Simulation summary

crystal  symmetry  system  theory  remark  result
c-elemental silicon  -  pair made of gallium on a lattice site and tellurium on a lattice site (GaSi–TeSi), charge 0, spin 1/2, about C3v symmetry, nucleus: Ga with 3 Si at 2.37 Å and 1 Te at 2.72 Å, part of the defect, 4.32 Å from the atom with the most spin  HSE06  the cell is far too small for this state; sensitive to the k-mesh  Voronoi spin population of the atom 0.016 electrons; s-orbital spin population in the atom's PAW sphere 0.001 electrons; atomic p spin population ρ<sub>p</sub> (PAW sphere) 0.008 electrons
pristine GaAs(110)  -  surface Ga atom (bonded to 3 As, and to N of the adsorbate; 0.2 Å below the adsorbate-free surface's top heavy atom) beside intact adsorbed SiMe2(NMe2)2, adsorbate coverage of 0.74 per nm²  HSE06 ΔSCF on r2SCAN+rVV10 geometries  its lab check passed, but had no case like this  Ga 2p3/2 binding energy shift relative to the substrate peak 0.12 eV
interstitial H in amorphous In-W-Zn oxide (In:W:Zn = 3:1:2)  -  mean over samples  HISS + transition-state theory with r2SCAN prefactors  a learned potential made the glass; the activation energy is too high, to judge by measurements on In-Ga-Zn oxides  activation energy of the defect's diffusivity at charge +1, 100 to 400 °C 1.24 eV
F on O's site in amorphous In-Ga oxide (In:Ga = 3:1)  -  mean over sites  r²SCAN  a learned potential made the glass; not checked against measurements; a lower hop is often missed; one hop doesn't show how mobile it is  lowest F hopping barrier, q = +1 1.75 eV
amorphous HfO<sub>2</sub> sandwiched between Ti<sub>3</sub>AlC(001) electrodes  -  Hf atom (bonded to 6 O at 2.00 to 2.30 Å; bonded to the added O; 2.7 Å into the amorphous HfO2 from the electrode's outer plane) at interstitial O (1.8 Å into the amorphous HfO2 from the electrode's outer plane) in a stack  r²SCAN  one small model of the interface; the stack's own moments are left out  Bader partial charge q of hafnium (ground state) 2.63 e; number of screening electrons drawn onto the core-hole atom in states within roughly 1 eV of the Fermi energy 0.52
(101) surface of α-cristobalite SiO<sub>2</sub> with 4.9 Q³ silanols per nm²  -  reaction O-SiH3* + glycol → O-SiH2(OCH2CH2OH)* + H2 (co-reactant's ligand exchange; following O-H* + SiH3(NiPr2) → O-SiH3* + HNiPr2; the grafted Si is bonded to one O of the surface), simulation cell of area 1.63 nm²  transition-state theory on HSE06-D3(BJ)//r2SCAN+rVV10 with a CCSD(T) cluster correction  r2SCAN+rVV10 missed its lab check on barriers; a higher saddle may lie on the way  log10 of the number of barrier crossings per second per free site from the gas at 1 Torr and 100 °C -10.5; log10 of the number of barrier crossings per second per free site from the gas at 1 Torr and 200 °C -8.6; log10 of the number of barrier crossings per second per free site from the gas at 1 Torr and 300 °C -7.4; log10 of the number of barrier crossings per second per free site from the gas at 1 Torr and 400 °C -6.5; log10 of the rate constant (s⁻¹) for reaction from the adsorbed state at 100 °C -9.2; log10 of the rate constant (s⁻¹) for reaction from the adsorbed state at 200 °C -4.7
zinc-blende AlAs  F-43m  vacancy of Al next to interstitial H, charge 0, C3v symmetry, local vibrational mode: the highest of 2, mainly a stretch of As-H  r²SCAN  the ground state's spin is unsure  Δω<sub>harm</sub> (H→D at the defect) -639.4 cm-1; H/D wavenumber ratio in the harmonic approximation on deuteration of the defect 1.405
an intermediate of the gas-phase protolysis MoO(NH2)2Cl2 + NH3 → MoO(NH2)3Cl + HCl  -  singlet, whose only reacting bonds are the old H-N and the new Mo-N  ωB97X-D3(BJ)  -  H–Cl distance (bond formed in the reaction) 2.11 angstrom; MBO(H–Cl) for the bond formed during the reaction 0.19
monoclinic zirconium oxide  P2<sub>1</sub>/c, #14  pair made of a germanium atom occupying a zirconium lattice site and a germanium atom occupying a zirconium lattice site (GeZr–GeZr), charge -1, spin 1/2, about C1 symmetry, nucleus: Zr with 7 O at 2.05 to 2.27 Å, 3.64 Å from the atom with the most spin  HSE06  this charge is never the stable one; the isotropic part lacks core polarization  axial hyperfine parameter b of ⁹¹Zr (defined by A∥ = a + 2b) -1.21 MHz
amorphous In-Ga-Zn oxide (In:Ga:Zn = 2:1:3)  -  Zn atom (bonded to 4 O; 3.02 Å from the defect) at interstitial H (charge +1; as a hydroxyl; nearest metals Zn at 2.4 Å, In at 2.7 Å, In at 2.7 Å, Zn at 2.9 Å and Zn at 3.0 Å)  LAK on r2SCAN geometries  such values missed their lab check; a learned potential made the glass  zinc-67 quadrupolar coupling C_Q 32.6 MHz
reaction CH<sub>3</sub>CH<sub>2</sub>I* → CH<sub>3</sub>CHI* + H* on Ru(0001) precovered with 1.3 DMPD per nm²  -  1.59 nm² cell, dmpd: 2,4-dimethylpentadienyl  optB88-vdW//rev-vdW-DF2  the same calculation in rev-vdW-DF2 missed its lab check on clean surfaces' barriers; only an estimate, as no saddle converged; further bonds break past the saddle  activation energy (E<sub>a</sub>) relative to the adsorbed reactant state 1.00 eV; reverse activation energy relative to the separately adsorbed products 0.96 eV
titanium disilicide  Cmcm, #63  vacancy-assisted manganese migration, Ti-site substitution plus Ti vacancy, a < c < b cell convention  r²SCAN  -  net atomic charge of Mn from Bader analysis, lowest-energy state 0.52 e; m_Mn, lowest-energy state 2.88 μB; defect relaxation volume in the ground state -6.9 Å³; shortest Mn-Si distance in the lowest-energy state 2.53 angstrom
hafnium monocarbide  Fm-3m, #225  Cl<sub>i</sub> migration, at the energy minimum Cl displaces one C atom and sits on its lattice site  r2SCAN+rVV10 on rescaled r2SCAN geometries  not checked against measurements; a lower path may have been missed  activation barrier for 3D migration neglecting zero-point vibrational energy 5.39 eV; activation energy for three-dimensional migration including r2SCAN zero-point energy 5.39 eV
β-trisilicon tetranitride  -  pair made of a silicon-on-nitrogen antisite defect and an interstitial hydrogen atom (Si<sub>N</sub>–H<sub>i</sub>), N site type: 3 × Si at mean 1.74 Å, spin polarization 1 μB at q = +1 and 0 μB at q = 0  DD-r2SCAN  one charge is never the lowest (negative U); such values missed their lab check  relaxation energy in charge state +1, from the equilibrium geometry of charge state 0 1.24 eV; Huang–Rhys factor in charge state +1, starting from the geometry of charge state 0 25; effective mode energy in charge state +1, one-dimensional +1/0 configuration coordinate 45 meV; relaxation energy in charge state 0, from the equilibrium geometry of charge state +1 1.53 eV; Huang–Rhys factor in charge state 0, starting from the geometry of charge state +1 30; effective mode energy in charge state 0, one-dimensional +1/0 configuration coordinate 47 meV
gaseous As(OMe)3  -  name: trimethoxyarsine  binary-encounter-Bethe (BEB) theory on G0W0 levels//ωB97X-D3(BJ)  not checked against measurements  Maxwellian EII rate coefficient at kT_e = 2 eV 3.2e-16 m³/s; Maxwellian EII rate coefficient at kT_e = 3 eV 2.9e-15 m³/s; Maxwellian EII rate coefficient at kT_e = 5 eV 2e-14 m³/s; Maxwellian EII rate coefficient at kT_e = 10 eV 1.1e-13 m³/s
freestanding (001)-oriented monoclinic Hf<sub>0.5</sub>Zr<sub>0.5</sub>O<sub>2</sub> (P21/c) thin film with a thickness of 6 cation layers  -  Hf and Zr in alternate planes, 2×1 cell, bare, doped with 1 Ce for Hf per 53 Å² cell, dopants in the middle layers  r2SCAN+rVV10  not checked against measurements  layer-resolved mean bond-vector change on doping, cation layer 1 from the higher-E<sub>vac</sub> face of the pristine film 0.12 angstrom; layer-resolved mean bond-vector change on doping, cation layer 2 from the higher-E<sub>vac</sub> face of the pristine film 0.20 angstrom; layer-resolved mean bond-vector change on doping, cation layer 3 from the higher-E<sub>vac</sub> face of the pristine film 0.19 angstrom; layer-resolved mean bond-vector change on doping, cation layer 4 from the higher-E<sub>vac</sub> face of the pristine film 0.11 angstrom; layer-resolved mean bond-vector change on doping, cation layer 5 from the higher-E<sub>vac</sub> face of the pristine film 0.06 angstrom; layer-resolved mean bond-vector change on doping, cation layer 6 from the higher-E<sub>vac</sub> face of the pristine film 0.04 angstrom
an extra Rh atom in amorphous GeSe2  -  charge 0, mean over cells' lowest sites  PBEsol on r2SCAN geometries  not checked against measurements; a learned potential made the glass; the guest binds to a flaw of the glass in some cells; an electronic state is unsure  insertion energy relative to bulk Rh -0.83 eV; solution energy relative to an isolated Rh atom -7.50 eV
reaction Mo(PhMe)2* → Mo(cyclo[C(CH2)CHCHCHCHCH])(PhMe)* + H* on Mo(110) precovered with 1.1 PhMe per nm²  -  A = 1.75 nm²  RPBE//rev-vdW-DF2  the barrier may be far too high, as the path may not begin at the reactant's lowest pose; any barrier to entering the layer is left out  transition-state energy referenced to the vapour-phase reactant 1.03 eV
CHCF adsorbed on the Ir (100) facet  -  -  detailed balance with unit sticking on RPBE//rev-vdW-DF2  the same calculation in rev-vdW-DF2 missed its lab check on binding energies  log₁₀ of the desorption rate coefficient in s⁻¹ at 200 °C -20.7; log₁₀ of the desorption rate coefficient in s⁻¹ at 300 °C -14.0; log₁₀ of the desorption rate coefficient in s⁻¹ at 400 °C -9.3
pristine AlN(10-10)  -  F atom (bonded to C, and to Al of the surface; F-C 1.43 Å, F-surface Al 1.97 Å) of intact adsorbed hexafluoroacetylacetone (enol), adsorbate coverage of 1.08 per nm²  HSE06 ΔSCF on r2SCAN+rVV10 geometries  its lab check passed, but had no case like this; at best metastable, as a reacted form is lower  F 1s binding energy (referenced to the vacuum level of the adsorbate-free surface, calibrated to one measured line) 693.93 eV
AlCu<sub>3</sub>  Pmmn, #59  single additional Al atom, on the Cu sublattice, displacing the host Cu, axes chosen with a < b  r2SCAN + dilute-defect thermodynamics  not checked against measurements; a host atom left its site as it relaxed; may not be converged with the cell's size; may depend on the cell's size  low-temperature effective formation energy at exact stoichiometry 3.63 eV
amorphous In-Ga-O with In:Ga = 1:1  -  O atom (neighbours Ga at 1.84 Å (which has 4 O), Ga at 2.08 Å (5 O), Ga at 2.18 Å (5 O), In at 2.23 Å (6 O)), pristine structure from quench run 8, 1 eV line broadening, absolute energy scale set by the measured peak of ZnO  r2SCAN with a full core hole  not checked against measurements; a learned potential made the glass  O K-edge absorption intensity at the top of peak 1 of 2 (as a cross section) 1.07 Mb; oxygen K-edge photoabsorption cross section at peak 2 of 2 1.01 Mb
titanium mononitride  Fm-3m, #225  biaxial tension, ε<sub>xx</sub> = ε<sub>yy</sub>, σ<sub>zz</sub> = 0, z ⊥ (110)  r²SCAN  run without spin, though a magnetic state lies lower at the highest stress; past the first instability in r2SCAN  mean in-plane Cauchy stress at a biaxial strain of 8% 37.4 GPa
ordered Mg<sub>0.125</sub>Zn<sub>0.875</sub>Se  F-43m, #216  interstitial aluminum atom (Al<sub>i</sub>), alloy with an ordered atomic arrangement  r2SCAN with HSE06 band edges  a lower state may be missing; the guest may have taken a host atom's site; a further charge may be stable  highest stable charge state 3 e; q<sub>min</sub> (lowest stable charge state) 1 e